Relaxed structures from a DFT study of interstitial O near the interface of amorphous ZrO2 on amorphous Al2O3

They can include metastable forms and reference structures, such as a clean host or a free molecule. Learned potentials proposed many of the starting structures, and made any amorphous part.

A periodic cell (Al104O317Zr80, charge -2), relaxed in HSE06:
501
Lattice="11 11 0 -11 11 0 0 0 23.5601" pbc="T T T"
Al 3.292 18.084 0.039
Al 1.448 1.726 0.065
Zr -0.426 6.555 0.148
O 0.707 15.517 0.146
Zr 0.013 17.579 0.118
O 0.662 4.513 0.208
Al 3.232 7.191 0.188
O -2.492 7.084 0.403
Zr 1.14 9.453 0.424
Zr -6.313 13.164 0.414
Zr 4.627 13.185 0.411
Zr 1.251 20.514 0.431
O 7.07 7.212 0.512
O 3.684 16.336 0.545
O 3.739 5.488 0.633
O -8.689 11.255 0.552
O -1.355 14.099 0.559
O -1.335 2.935 0.651
O 2.363 11.14 0.656
Zr 8.138 12.692 0.831
Zr -2.804 12.777 0.791
Zr -2.923 9.026 0.926
Zr -6.089 9.702 0.915
O -2.088 10.926 0.92
O -0.674 8.491 1.071
Zr 8.042 8.859 1.074
Zr 4.493 9.974 1.114
O -0.9 19.25 1.083
O 1.681 18.531 1.227
O -6.602 7.586 1.431
O 1.823 7.672 1.406
O -3.747 5.102 1.533
O 4.43 7.804 1.481
O 8.607 10.875 1.467
O -3.565 15.97 1.564
O 0.905 12.956 1.666
O 1.016 1.997 1.797
O 6.345 9.799 1.772
Zr 5.374 5.799 1.888
O -4.468 10.053 1.959
O 4.388 12.033 2.018
O -6.569 12.097 2.018
O 4.934 14.578 2.005
O -5.939 14.663 1.981
Zr 5.196 16.626 1.966
O -0.887 5.743 2.099
O -0.798 16.831 2.122
Zr 0.04 3.819 2.233
Zr 0.062 14.815 2.154
O -7.541 9.774 2.437
O 0.805 9.955 2.454
O 0.904 20.748 2.459
O -3.873 12.593 2.582
O 7 12.575 2.639
O 3.372 9.858 2.811
Zr -8.721 11.537 2.756
Zr 2.123 11.611 2.789
Zr -0.409 8.344 3.071
O 8.512 8.894 3.126
O -2.414 9.062 3.093
O 1.635 15.319 3.134
Zr -0.335 19.045 3.075
O 1.617 4.41 3.168
Zr 2.961 18.952 3.182
Zr -2.705 5.402 3.29
O -4.313 6.764 3.348
Zr 2.988 7.913 3.252
Zr -2.644 16.337 3.312
O 3.967 6.128 3.405
O -4.287 17.676 3.387
Zr 7.495 10.725 3.474
Zr -5.69 13.359 3.523
O 3.905 17.146 3.453
O -1.502 3.66 3.627
Zr 5.209 13.344 3.623
O -1.439 14.62 3.573
Zr -3.579 10.79 3.7
O 1.245 18.069 3.913
O 1.154 7.228 3.951
O -7.575 12.536 4.146
O -1.825 11.781 4.174
O 9.11 11.758 4.201
O 3.356 12.582 4.161
O -3.967 14.926 4.207
O 6.949 14.96 4.163
O -1.584 7.011 4.353
O -1.594 17.934 4.411
O -4.958 9.52 4.503
O 6.075 9.552 4.466
O -9.885 11.678 4.473
O 1.032 11.795 4.522
Zr 2.837 4.868 4.641
O -6.458 14.82 4.726
O 4.442 14.924 4.688
Zr 2.675 15.994 4.668
Zr -3.512 7.938 4.857
Zr 7.485 7.914 4.891
O -7.566 8.509 5.046
O -0.126 9.084 5.001
Zr -2.569 13.531 4.986
Zr 8.358 13.542 5.002
O -0.116 19.963 4.989
O -4.39 12.376 5.062
O 3.462 8.315 5.234
O 6.483 12.508 5.21
Zr 10.468 10.865 5.494
O 8.46 9.711 5.603
O -2.608 9.782 5.63
Zr -0.575 10.929 5.566
O 1.882 3.344 5.686
O -3.469 6.012 5.69
O 1.86 14.397 5.71
Zr 0.153 7.164 5.807
O -3.488 17.006 5.798
Zr -8.575 12.369 5.976
Zr 2.373 12.407 6.007
Zr -5.062 15.66 6.035
Zr 5.86 15.759 5.972
O 1.746 5.882 6.072
Zr 4.804 9.437 6.147
Zr -0.081 18.143 6.074
Zr -6.21 9.397 6.176
O 1.605 16.923 6.196
O -0.941 1.981 6.254
O -6.766 11.373 6.331
O 4.17 11.395 6.325
O -0.959 12.961 6.331
O -0.774 16.16 6.316
O -0.715 5.422 6.461
O 4.253 5.813 6.477
O 4.155 16.909 6.471
O -4.488 8.276 6.637
O -3.205 3.576 6.654
O 6.544 8.349 6.669
O -3.231 14.474 6.679
O -9.666 10.885 6.812
O 1.32 10.878 6.819
Zr 0.783 4.143 7.217
O -6.044 14.175 7.241
O 4.916 14.262 7.177
Zr 0.742 15.108 7.248
O 1.107 8.039 7.391
Zr 5.771 12.415 7.443
Zr -2.509 5.371 7.534
Zr 7.843 9.758 7.546
O 9.95 10.477 7.538
O 1.122 19.09 7.455
Zr 2.969 6.882 7.612
Zr -3.131 9.553 7.625
O -1.06 10.437 7.582
O 7.815 11.86 7.646
Zr -5.226 12.32 7.585
Zr -2.466 16.252 7.552
O -1.569 18.3 7.649
O -3.212 11.766 7.723
Zr 2.869 17.876 7.724
O -2.014 7.565 7.836
O 5.855 10.375 7.932
O 1.585 13.315 7.948
O 1.58 2.346 7.954
O -4.572 5.308 7.962
O -7.233 8.695 7.973
O 3.809 8.717 7.977
O -5.141 10.261 8.004
O -4.516 16.201 8.043
Zr -1.385 1.648 8.233
Zr -1.464 12.577 8.3
O -0.937 3.753 8.399
Zr 0.739 9.832 8.436
Zr 0.751 20.872 8.449
O 1.659 5.442 8.486
O -0.983 14.722 8.453
O 1.553 16.423 8.569
O -7.027 11.937 8.881
O 4.014 12.016 8.928
Zr 5.122 15.222 9.014
Zr -5.862 15.151 9.075
O 6.184 13.427 9.222
O -4.851 13.339 9.34
O 4.141 6.036 9.439
O 0.018 0.72 9.509
O 8.39 9.274 9.453
Zr 4.322 10.056 9.538
O -0.014 11.706 9.549
O 4.112 17.036 9.456
O -2.369 5.595 9.555
O -2.572 9.463 9.625
Zr -6.679 10.001 9.567
O -2.362 16.601 9.57
O 3.241 3.62 9.787
O -8.803 10.382 9.832
O 2.196 10.422 9.782
Zr -8.71 12.761 9.782
Zr 2.242 12.756 9.799
O 3.253 14.621 9.771
Zr -1.589 7.512 9.941
Zr -1.518 18.454 9.906
O 0.076 8.687 10.035
O 0.078 19.697 10.031
O -2.001 2.2 10.094
O -2.041 13.18 10.149
O -5.207 8.484 10.2
O 5.782 8.534 10.168
O 2.316 7.401 10.289
O 2.312 18.374 10.293
Zr 2.186 5.342 10.456
Zr 2.18 16.305 10.499
O 0.839 3.784 10.645
Zr -1.365 4.095 10.603
Zr -1.363 15.066 10.62
O 5.829 10.972 10.704
O 0.863 14.717 10.656
O -5.238 10.94 10.759
O -0.391 6.099 11.097
Zr -6.507 7.256 11.111
Zr 4.482 7.295 11.063
Zr 5.572 12.907 11.09
O -5.391 15.009 11.124
O 5.614 15.059 11.057
O -0.348 17.067 11.094
Zr 7.3 9.637 11.16
Zr -3.741 9.658 11.241
Zr -5.351 12.87 11.294
Zr -0.799 0.883 11.443
O 3.66 9.134 11.432
O -7.327 9.08 11.476
Zr -0.85 11.866 11.498
O -7.281 12.599 11.483
O 3.672 12.603 11.474
O -2.6 7.859 11.61
Zr 1.553 8.946 11.558
O -2.529 18.879 11.579
Zr 1.562 19.946 11.557
O 1.302 1.464 11.726
O 1.267 12.435 11.765
O 8.235 11.358 11.893
O -2.846 11.41 11.968
O -2.739 4.468 12.127
O -2.739 15.465 12.114
O -0.806 2.752 12.243
O 3.267 5.926 12.182
O -4.833 6.555 12.234
O 6.192 6.595 12.153
O 3.266 16.895 12.224
Al -4.454 4.826 12.275
O -0.066 10.103 12.293
O -0.814 13.761 12.261
Al -4.448 15.873 12.257
O -0.053 21.12 12.258
Al 0.893 3.204 12.353
Al 0.886 14.176 12.378
Al -0.22 6.286 12.859
Al -8.268 12.23 12.93
Al 2.709 12.217 12.931
O 6.446 13.107 12.907
Al -0.205 17.283 12.859
O 1.143 7.465 13.001
O 1.147 18.459 13.012
Al -3.45 7.345 13.145
O 6.98 9.122 13.128
O -4.614 13.043 13.127
Al -3.434 18.369 13.095
O 0.682 4.798 13.219
O -4.011 9.094 13.205
O 0.7 15.79 13.22
O -8.909 10.45 13.356
O 2.09 10.482 13.413
O 2.2 2.902 13.536
Al 8.102 12.346 13.48
Al -2.954 12.335 13.585
O 2.197 13.883 13.568
O -1.887 6.315 13.691
O -1.874 17.328 13.661
Al 2.767 6.596 13.791
O 4.22 11.659 13.844
O -1.185 11.766 13.829
O 9.813 11.756 13.819
Al 2.75 17.573 13.82
O -6.822 11.631 13.909
O -4.363 4.638 14.041
O -4.333 15.723 14.007
Al 0.303 21.671 14.027
Al -2.576 4.564 14.13
O 3.532 8.219 14.126
Al 0.293 10.67 14.066
Al -2.569 15.569 14.106
O -7.462 8.16 14.161
O -2.359 2.826 14.424
Al -7.479 9.978 14.419
Al 3.56 10.029 14.435
Al 5.614 12.539 14.394
O -2.36 13.838 14.453
O 4.408 5.941 14.609
O 7.021 11.468 14.681
Al -5.45 12.388 14.721
O 4.387 16.874 14.717
Al 1.521 4.064 14.843
Al 6.855 9.693 14.805
O -3.923 11.394 14.788
O -4.222 7.326 14.94
O 6.782 7.366 14.876
Al -4.138 9.639 14.881
Al 1.509 15.063 14.858
O 0.837 1.175 15.059
Al -0.791 2.115 15.069
O 0.821 12.181 15.113
Al -0.804 13.111 15.094
O 1.984 5.804 15.234
Al -6.098 7.543 15.229
Al 4.902 7.592 15.164
Al -5.561 15.712 15.249
Al 5.435 15.634 15.316
O 1.943 16.808 15.26
O -5.839 9.475 15.411
O 5.182 9.51 15.405
O -0.216 9.631 15.4
O -0.207 20.636 15.364
O -0.187 3.825 15.478
O 5.224 13.841 15.539
O -5.796 13.981 15.466
O -0.19 14.824 15.486
O 8.226 9.187 15.795
O -2.787 9.142 15.9
O -2.575 16.23 15.941
O -2.582 5.201 15.99
O -8.08 10.638 15.955
O 3.032 10.768 15.967
O 2.366 3.124 16.145
Al -2.811 7.29 16.141
Al -2.803 18.323 16.066
Al -8.825 12.267 16.208
Al 2.161 12.311 16.244
O 2.363 14.165 16.188
O -1.035 7.076 16.397
O -1.026 18.092 16.363
Al 9.311 10.415 16.516
O -1.44 12.195 16.48
O 9.588 12.213 16.47
Al -0.777 5.175 16.607
Al -1.722 10.404 16.588
Al -0.791 16.19 16.594
Al 0.036 8.458 16.696
O -5.814 11.85 16.702
Al 0.049 19.467 16.66
O 4.308 7.393 16.823
O -6.616 7.433 16.912
Al 2.255 6.244 16.973
O -5.139 15.941 17.021
Al 2.191 17.22 17.004
Al -6.65 10.303 17.079
O 5.854 15.877 17.076
Al 4.323 10.307 17.186
Al -5.533 13.494 17.179
O 1.613 7.915 17.34
Al 5.474 13.433 17.312
O 1.615 18.914 17.319
O 5.245 11.762 17.399
Al -3.36 4.646 17.543
O 0.696 5.526 17.506
O -3.789 13.835 17.469
O 7.222 13.84 17.517
Al -3.377 15.647 17.462
O 0.67 16.479 17.535
O -3.658 18.189 17.644
O -3.634 7.138 17.736
Al -2.546 12.636 17.745
Al 8.454 12.624 17.725
O -0.657 9.704 17.834
O 7.993 10.94 17.789
O -0.647 20.717 17.787
Al 2.573 3.334 17.925
O -3.005 10.954 17.89
O -8.502 12.49 17.91
O 2.451 12.517 17.948
O 3.191 5.151 18.013
Al 5.597 7.623 17.976
Al 2.51 14.359 17.979
O -1.419 4.331 18.112
Al -5.343 7.715 18.068
O -1.471 15.373 18.078
O 3.163 16.18 18.062
O 5.535 9.354 18.184
O -5.38 9.485 18.156
O 2.962 10.043 18.411
O -7.959 10.092 18.421
O -6.574 14.129 18.46
Al 4.883 4.952 18.602
O 4.37 14.173 18.573
Al 4.875 16.005 18.62
Al 2.141 19.684 18.836
Al 2.094 8.638 18.896
Al 6.899 10.194 18.908
O 1.181 3.543 19.027
Al -4.009 10.135 19.077
O 1.119 14.518 19.135
Al 0.168 5.024 19.167
Al 0.094 16.017 19.212
O -3.454 16.11 19.197
O -1.951 1.994 19.304
O -3.379 5.054 19.296
O 5.288 6.576 19.328
O -1.887 13.092 19.275
O -5.679 6.592 19.373
Al -3.03 17.925 19.42
Al -0.333 21.389 19.407
Al -0.346 10.36 19.473
Al -8.421 11.549 19.468
Al 2.662 11.477 19.46
Al -3.012 6.904 19.563
O -1.29 17.799 19.574
O -1.273 6.656 19.698
O 7.644 8.795 19.702
O -10.242 11.705 19.721
Al -2.248 14.848 19.74
Al -2.165 3.765 19.788
O -3.325 8.723 19.836
O 0.61 8.923 19.835
O 0.852 11.596 19.767
O 0.664 19.985 19.799
O 1.106 17.206 20.121
O 3.001 18.909 20.135
O 1.116 6.184 20.183
O 2.984 7.921 20.209
O -4.338 11.495 20.241
O 6.668 11.389 20.275
Al 0.847 2.426 20.394
O -8.363 13.089 20.438
Al 0.979 13.28 20.395
O -5.803 15.427 20.426
O 5.321 15.413 20.438
O 2.737 12.987 20.456
Al -0.025 18.512 20.512
Al -0.037 7.474 20.596
O 9.396 10.723 20.553
O -1.571 10.854 20.59
Al 3.962 14.199 20.577
O -0.592 3.879 20.702
Al 8.23 12.228 20.727
Al -2.75 12.311 20.662
Al -7.164 14.267 20.732
O -0.816 15.227 20.732
O 3.715 10.617 20.775
O -7.448 10.725 20.825
O -3.31 14.057 20.916
Al 2.66 17.295 20.984
Al 5.65 6.062 21.149
Al 2.63 6.34 21.112
O 7.83 14.001 21.083
Al -5.338 6.048 21.183
O -5.452 9.412 21.213
O -3.77 17.9 21.158
O -3.771 6.88 21.293
Al -7.143 8.932 21.319
O 2.947 15.503 21.318
Al 7.2 8.632 21.402
Al 3.934 8.852 21.411
Al -5.801 11.263 21.363
O 2.885 4.565 21.468
Al 5.248 11.237 21.45
O -6.04 13.227 21.645
O 5.046 13.204 21.611
Al -3.916 8.629 21.669
O 5.636 9.339 21.661
Al -4.68 14.424 21.837
O -6.735 6.898 21.913
O 4.297 6.954 21.938
Al 6.365 14.431 21.867
O 0.457 13.442 22.102
O 0.506 2.291 22.224
O -0.094 18.912 22.21
O -0.08 7.931 22.278
Al 9.487 10.508 22.297
Al -1.483 10.77 22.437
O -2.439 12.245 22.397
O -2.538 9.383 22.477
O 8.475 11.944 22.498
Al -0.616 3.667 22.637
O -4.71 5.041 22.628
O 8.314 9.237 22.613
Al -0.68 14.842 22.559
O -4.679 16.035 22.564
O 1.919 17.331 22.631
O -1.652 5.126 22.776
O 1.909 6.418 22.761
O -7.854 8.89 23.017
O 0.208 10.959 22.964
O -1.625 16.457 22.955
O 3.128 8.947 23.079
Al 2.447 15.506 23.079
O -0.006 21.653 23.07
Al 2.437 4.666 23.236
O -5.837 11.242 23.164
O 5.093 11.302 23.235
Al -3.24 5.617 23.423
O 2.765 13.737 23.411
O 2.846 2.9 23.529
O -4.668 8.569 23.472
Al 1.281 12.495 23.483
O -4.407 13.653 23.481
O 6.579 13.654 23.532
Al -3.298 16.677 23.476
